Relaxed structures from a DFT study of the aqueous equilibrium [As(C6H4O2)(OH)] ⇌ [AsO(C6H4O2)]⁻ + H⁺; ligand, in any protonation state: catecholate

They can include metastable forms and fragments. Learned potentials proposed many of the starting structures.

A dissolved species (1 As, 6 C, 4 H and 3 O atoms, charge -1, singlet), relaxed in B3LYP-D4 in a continuum of water:
14
pbc="F F F"
As 0.565 0.049 3.194
O 0.892 1.202 1.676
C 0.469 0.634 0.518
C 0.436 1.295 -0.71
C -0.009 0.607 -1.85
C -0.421 -0.726 -1.756
C -0.394 -1.394 -0.521
C 0.054 -0.715 0.612
O 0.133 -1.271 1.848
H 0.759 2.337 -0.769
H -0.032 1.122 -2.814
H -0.767 -1.257 -2.647
H -0.713 -2.435 -0.434
O -0.972 0.553 3.652

A dissolved species (1 As, 6 C, 6 H and 4 O atoms, charge -1, singlet), relaxed in B3LYP-D4 in a continuum of water:
17
pbc="F F F"
As 1.566 -0.803 -2.638
O 0.055 -1.262 -1.557
C -0.344 -0.564 -0.453
C -1.586 0.086 -0.462
C -2.075 0.732 0.678
C -1.309 0.74 1.847
C -0.059 0.114 1.864
C 0.446 -0.529 0.726
O 1.662 -1.131 0.803
H -2.171 0.056 -1.384
H -3.05 1.226 0.648
H -1.677 1.238 2.748
H 0.556 0.119 2.768
O 2.795 -1.156 -1.502
O 1.405 1.03 -2.435
H 1.674 1.296 -1.538
H 2.115 -1.191 -0.112

A dissolved species (1 As, 6 C, 6 H and 4 O atoms, charge -1, singlet), relaxed in B3LYP-D4 in a continuum of water:
17
pbc="F F F"
As -2.605 -0.382 -0.766
O -1.579 0.412 1.073
C -0.286 0.527 0.8
C 0.702 0.926 1.719
C 2.044 1.034 1.323
C 2.423 0.741 0.01
C 1.453 0.331 -0.921
C 0.121 0.225 -0.529
O -0.848 -0.176 -1.402
H 0.403 1.156 2.745
H 2.795 1.353 2.051
H 3.468 0.826 -0.298
H 1.727 0.092 -1.952
O -2.395 -1.998 0.089
O -2.995 -1.29 -2.366
H -2.347 -1.988 -2.561
H -2.081 -1.786 0.985

A dissolved species (1 As, 6 C, 6 H and 4 O atoms, charge -1, singlet), relaxed in B3LYP-D4 in a continuum of water:
17
pbc="F F F"
As 0.428 3.153 0.198
O 1.038 0.589 -1.406
C 0.353 -0.19 -0.576
C 0.244 -1.583 -0.808
C -0.47 -2.434 0.039
C -1.111 -1.915 1.169
C -1.023 -0.544 1.429
C -0.31 0.316 0.586
O -0.298 1.645 0.959
H 0.747 -1.982 -1.693
H -0.523 -3.503 -0.186
H -1.675 -2.565 1.844
H -1.514 -0.111 2.305
O -0.166 2.899 -1.49
O 2.109 2.533 -0.042
H 0.197 1.991 -1.733
H 1.974 1.7 -0.595

A dissolved species with 12 outer waters (1 As, 6 C, 28 H and 15 O atoms, charge -1, singlet), relaxed in B3LYP-D4 in a continuum of water:
50
pbc="F F F"
As 1.757 -1.824 0.175
O 2.065 -1.299 -1.638
C 0.992 -1.6 -2.422
C 0.802 -1.106 -3.711
C -0.355 -1.477 -4.415
C -1.301 -2.324 -3.831
C -1.114 -2.816 -2.529
C 0.034 -2.45 -1.831
O 0.322 -2.853 -0.562
H 1.549 -0.443 -4.152
H -0.512 -1.097 -5.427
H -2.199 -2.608 -4.386
H -1.848 -3.472 -2.058
O 0.865 -0.466 0.691
O -2.42 2.812 1.7
H -1.618 3.085 1.192
H -2.723 2.004 1.23
O -0.046 3.279 0.298
H -0.218 2.56 -0.35
H 0.517 2.835 0.973
O 4.908 0.892 0.56
H 4.591 1.24 1.432
H 5.763 1.322 0.413
O -0.593 0.916 -1.067
H -0.401 0.604 -1.964
H -0.018 0.362 -0.462
O -4.341 -1.609 -0.971
H -5.023 -1.141 -1.474
H -3.841 -0.894 -0.506
O -1.049 1.578 3.7
H -1.275 1.875 4.594
H -1.617 2.102 3.074
O 3.899 1.84 2.927
H 4.051 1.218 3.656
H 2.923 1.787 2.741
O -2.887 0.345 0.344
H -2.158 0.551 -0.289
H -2.414 -0.136 1.067
O -1.299 -0.82 2.285
H -0.476 -0.728 1.737
H -1.249 -0.087 2.936
O 3.085 1.345 -1.513
H 2.684 0.458 -1.615
H 3.73 1.227 -0.78
O -1.798 -3.395 1.215
H -1.08 -3.264 0.56
H -1.767 -2.573 1.741
O 1.31 1.704 2.196
H 0.579 1.673 2.851
H 1.213 0.868 1.664

A dissolved species with 12 outer waters (1 As, 6 C, 30 H and 16 O atoms, charge -1, singlet), relaxed in B3LYP-D4 in a continuum of water:
53
pbc="F F F"
As -1.094 0.535 -2.692
O -2.513 0.253 -1.472
C -2.575 0.796 -0.219
C -3.491 1.818 0.056
C -3.607 2.347 1.346
C -2.805 1.848 2.378
C -1.881 0.832 2.114
C -1.751 0.312 0.823
O -0.835 -0.678 0.585
H -4.114 2.188 -0.761
H -4.327 3.145 1.542
H -2.891 2.253 3.39
H -1.239 0.435 2.904
O 0.202 0 -1.66
O -0.988 2.352 -2.524
H -0.822 2.707 -1.612
H -0.409 -0.507 -0.326
O 0.07 -2.816 -2.079
H 0.185 -1.843 -1.983
H -0.638 -3.03 -1.429
O 3.312 -1.682 0.208
H 4.262 -1.66 0.397
H 3.2 -1.229 -0.674
O 2.021 -4.03 -0.531
H 2.56 -3.272 -0.207
H 1.376 -3.608 -1.151
O -0.517 3.561 -0.081
H 0.211 2.928 0.142
H -1.248 3.335 0.515
O 1.532 -0.934 4.599
H 1.572 -0.718 3.635
H 1.564 -0.075 5.044
O -3.354 3.555 -3.285
H -3.142 4.092 -4.062
H -2.5 3.128 -3.036
O 1.591 -0.356 1.913
H 2.232 -0.869 1.365
H 0.706 -0.575 1.544
O 1.454 1.729 0.024
H 0.987 1.136 -0.626
H 1.59 1.146 0.804
O 0.247 -4.696 1.423
H 0.948 -4.513 0.742
H 0.151 -5.66 1.436
O 2.831 -0.49 -2.174
H 3.246 0.392 -2.049
H 1.86 -0.312 -2.078
O -1.725 -3.28 0.052
H -1.523 -2.362 0.336
H -1.106 -3.834 0.582
O 3.722 2.094 -1.458
H 4.509 2.073 -0.894
H 2.955 2.043 -0.834
